With PW6B95-D3(BJ)//ωB97X-D3(BJ), we obtain for the reactant complex of the gas-phase abstraction Rh(MeCp)(chd) + F → Rh(cyclo[C(CH2)CHCHCHCH])(chd) + HF (doublet; chd: 1,3-cyclohexadiene) (remark: not checked against measurements) a H(298 K) − ΣH(free reactants, 298 K) of -209.3 kJ/mol.

Calculations on the reactant complex (RC) for the ligand-exchange reaction InHF2 + AlH3 → InH2F + AlH2F in the gas phase (in the singlet electronic state) with PW6B95-D3(BJ)//ωB97X-D3(BJ) (remark: not checked against measurements) yield a H(298 K) − ΣH(free reactants, 298 K) of -72.3 kJ/mol.

With ωB97M-V//ωB97X-D3(BJ), we obtain for the reactant complex of the gas-phase protolysis Ta(CH3)3Cl2 + HCOOH → Ta(HCOO)(CH3)3Cl + HCl (singlet) (remark: not checked against measurements) a H(298 K) − ΣH(free reactants, 298 K) of -39.8 kJ/mol.

Calculations on the product complex for the gas-phase ligand-exchange reaction TiHF3 + SiH4 → TiH2F2 + SiH3F (in the singlet electronic state) with ωB97M-V//ωB97X-D3(BJ) (remark: not checked against measurements) yield a H(298 K) − ΣH(free reactants, 298 K) of 54.2 kJ/mol.

With r2SCAN-D4//ωB97X-D3(BJ), we obtain for the product complex of the gas-phase ligand exchange Ni(CH2CHCH2)Cp + SiH2I2 → NiCpI + SiH2ICH2CHCH2 (singlet) (remark: not checked against measurements) a H(298 K) − ΣH(free reactants, 298 K) of -62.0 kJ/mol.

With PBE0-D3(BJ)//ωB97X-D3(BJ), we obtain for the product complex for the gas-phase ligand-exchange reaction In(CH3)3 + SnCl4 → In(CH3)2Cl + Sn(CH3)Cl3 (in the singlet electronic state) (remark: not checked against measurements) a H(298 K) − ΣH(free reactants, 298 K) of -146.2 kJ/mol.

Calculations on the reactant complex of the gas-phase abstraction HfI4 + GeH3 → HfI3 + GeH3I (doublet) with ωB97M-V//ωB97X-D3(BJ) (remark: not checked against measurements; strong spin-orbit coupling is left out) yield a H(298 K) − ΣH(free reactants, 298 K) of -26.8 kJ/mol.

Calculations on the product complex of the gas-phase Cl/acac exchange between Pt(acac)2 and BCl3, giving Pt(acac)Cl + BCl2OC(CH3)(CHC(CH3)(O)) (singlet; acac: acetylacetonate) with r2SCAN-D4//ωB97X-D3(BJ) (remark: not checked against measurements) yield a H(298 K) − ΣH(free reactants, 298 K) of -127.0 kJ/mol.

With PBE0-D3(BJ)//ωB97X-D3(BJ), we obtain for the product complex for the gas-phase protonolysis reaction TaH3Br2 + H2 → TaH4Br + HBr (in the singlet electronic state) (remark: not checked against measurements) a H(298 K) − ΣH(free reactants, 298 K) of 149.0 kJ/mol.

With PBE0-D3(BJ)//ωB97X-D3(BJ), we obtain for the reactant complex of the gas-phase protolysis Nb(N(CH3)2)5 + N2H4 → Nb(N(CH3)2)4(NH2NH) + HN(CH3)2 (in the singlet electronic state) (remark: not checked against measurements) a H(298 K) − ΣH(free reactants, 298 K) of -37.0 kJ/mol.

Calculations on the exit-channel complex of the gas-phase RuF5 + CH3 → RuF4 + CH3F abstraction (quintet) with r2SCAN-D4//ωB97X-D3(BJ) (remark: not checked against measurements) yield a H(298 K) − ΣH(free reactants, 298 K) of -208.8 kJ/mol.

With r2SCAN-D4//ωB97X-D3(BJ), we obtain for the reactant complex of the gas-phase protolysis RuOF4 + HCOOH → RuO(HCOO)F3 + HF (singlet) (remark: not checked against measurements) a H(298 K) − ΣH(free reactants, 298 K) of -73.1 kJ/mol.

With r2SCAN-D4//ωB97X-D3(BJ), we obtain for the product complex of the gas-phase silylation Mo(N(CH3)2)4 + SiH2Cl2 → Mo(N(CH3)2)3(SiHCl2) + HN(CH3)2 (singlet) (remark: not checked against measurements) a H(298 K) − ΣH(free reactants, 298 K) of -18.2 kJ/mol.

Calculations on the reactant adduct in the vapor-phase protolysis step InCl2I + HI → InClI2 + HCl (in the singlet electronic state) with r2SCAN-D4//ωB97X-D3(BJ) (remark: not checked against measurements) yield a H(298 K) − ΣH(free reactants, 298 K) of -29.3 kJ/mol.

With ωB97M-V//ωB97X-D3(BJ), we obtain for the product complex of the gas-phase protolysis Co(Me-amd)2 + HI → Co(Me-amd)I + HMe-amd (quartet; HMe-amd: N,N'-dimethylacetamidine, Me-amd: N,N'-dimethylacetamidinate) (remark: not checked against measurements) a H(298 K) − ΣH(free reactants, 298 K) of -172.6 kJ/mol.

With r2SCAN-D4//ωB97X-D3(BJ), we obtain for the product complex of the gas-phase ligand exchange InCl3 + SiH(CH3)3 → InHCl2 + SiCl(CH3)3 (singlet) (remark: not checked against measurements) a H(298 K) − ΣH(free reactants, 298 K) of -75.0 kJ/mol.

Calculations on the product complex for the gas-phase ligand-exchange reaction InF3 + SiH2I2 → InF2I + SiH2FI (in the singlet electronic state) with PW6B95-D3(BJ)//ωB97X-D3(BJ) (remark: not checked against measurements) yield a H(298 K) − ΣH(free reactants, 298 K) of -198.8 kJ/mol.

Calculations on the product complex for the gas-phase ligand-exchange reaction MoO(CH3)3Cl + Al(CH3)3 → MoO(CH3)4 + Al(CH3)2Cl (in the singlet electronic state) with r2SCAN-D4//ωB97X-D3(BJ) (ωB97X-V for some structures) (remark: not checked against measurements) yield a H(298 K) − ΣH(free reactants, 298 K) of -114.9 kJ/mol.

Calculations on the reactant complex of the gas-phase protolysis Ta(N(CH3)2)5 + CH3CH(CH3)OH → Ta(CH3CH(CH3)O)(N(CH3)2)4 + HN(CH3)2 (in the singlet electronic state) with ωB97M-V//ωB97X-D3(BJ) (remark: not checked against measurements) yield a H(298 K) − ΣH(free reactants, 298 K) of -40.0 kJ/mol.

With PW6B95-D3(BJ)//ωB97X-D3(BJ), we obtain for the reactant complex of the gas-phase protolysis Al(N(CH3)2)3 + N2H4 → Al(N(CH3)2)2(NH2NH) + HN(CH3)2 (in the singlet electronic state) (remark: not checked against measurements) a H(298 K) − ΣH(free reactants, 298 K) of -90.9 kJ/mol.

With PW6B95-D3(BJ)//ωB97X-D3(BJ), we obtain for an intermediate of the gas-phase ligand exchange PtH(CH3)(cod) + SiH4 → PtH2(cod) + SiH3CH3 (singlet, whose only reacting bonds are the old Pt-C and the new Pt-H; cod: 1,5-cyclooctadiene) (remark: not checked against measurements) a H(298 K) − ΣH(free reactants, 298 K) of -5.8 kJ/mol.

With ωB97M-V//ωB97X-D3(BJ), we obtain for the product complex of the gas-phase protolysis PtF5I + HI → PtF4I2 + HF (triplet) (remark: not checked against measurements; strong spin-orbit coupling is left out) a H(298 K) − ΣH(free reactants, 298 K) of -234.9 kJ/mol.

With PBE0-D3(BJ)//ωB97X-D3(BJ), we obtain for the product complex of the gas-phase ligand exchange Hf(N(CH3)2)4 + SiH2I2 → Hf(N(CH3)2)3I + SiH2IN(CH3)2 (in the singlet electronic state) (remark: not checked against measurements) a H(298 K) − ΣH(free reactants, 298 K) of -142.3 kJ/mol.

Calculations on the reactant adduct in the vapor-phase protolysis step Zr(CH3O)Cl3 + CH3OH → Zr(CH3O)2Cl2 + HCl (in the singlet electronic state) with PW6B95-D3(BJ)//ωB97X-D3(BJ) (remark: not checked against measurements) yield a H(298 K) − ΣH(free reactants, 298 K) of -74.7 kJ/mol.

With PW6B95-D3(BJ)//ωB97X-D3(BJ), we obtain for the product complex of the gas-phase protolysis TaH3Cl2 + H2 → TaH4Cl + HCl (singlet) (remark: not checked against measurements) a H(298 K) − ΣH(free reactants, 298 K) of 163.8 kJ/mol.

With PW6B95-D3(BJ)//ωB97X-D3(BJ), we obtain for an intermediate of the gas-phase ligand exchange Hf(N(CH3)2)3Cp + AlH3 → HfH(N(CH3)2)3 + AlH2Cp (on the singlet surface, new bonds made with the old ones still present) (remark: not checked against measurements) a H(298 K) − ΣH(free reactants, 298 K) of -28.0 kJ/mol.

With r2SCAN-D4//ωB97X-D3(BJ), we obtain for the reactant complex of the gas-phase abstraction Rh(EtCp)(cod) + OH → Rh(cyclo[C(CH2CH2)CHCHCHCH])(cod) + H2O (doublet; cod: 1,5-cyclooctadiene) (remark: not checked against measurements) a H(298 K) − ΣH(free reactants, 298 K) of -83.3 kJ/mol.

Calculations on the product complex of the gas-phase ligand exchange Co(acac)2 + SiCl4 → Co(acac)Cl + SiCl3OC(CH3)(CHC(CH3)(O)) (quartet; acac: acetylacetonate) with PBE0-D3(BJ)//ωB97X-D3(BJ) (remark: not checked against measurements) yield a H(298 K) − ΣH(free reactants, 298 K) of -30.5 kJ/mol.

With PBE0-D3(BJ)//ωB97X-D3(BJ), we obtain for the product complex for the gas-phase protonolysis reaction Ta(CH3O)4(OH) + H2O → Ta(CH3O)3(OH)2 + CH3OH (in the singlet electronic state) (remark: not checked against measurements) a H(298 K) − ΣH(free reactants, 298 K) of -38.2 kJ/mol.

With ωB97M-V//ωB97X-D3(BJ), we obtain for the product complex for the gas-phase ligand-exchange reaction RhCl(PF3)2 + Al(C2H5)3 → Rh(C2H5)(PF3)2 + Al(C2H5)2Cl (in the singlet electronic state) (remark: not checked against measurements) a H(298 K) − ΣH(free reactants, 298 K) of -198.0 kJ/mol.

Calculations on an intermediate of the gas-phase addition MoO2(acac)2 + BH3 → MoH(O)(BH2O)(acac)2 (singlet, with both the old and the new bonds; acac: acetylacetonate) with ωB97M-V//ωB97X-D3(BJ) (remark: not checked against measurements) yield a H(298 K) − ΣH(free reactants, 298 K) of -83.1 kJ/mol.

With ωB97M-V//ωB97X-D3(BJ), we obtain for the encounter complex of PH3 with Rh(acac)(CO) before the gas-phase oxidative addition forming RhH(acac)(PH2)(CO) (singlet; acac: acetylacetonate) (remark: not checked against measurements) a H(298 K) − ΣH(free reactants, 298 K) of -179.7 kJ/mol.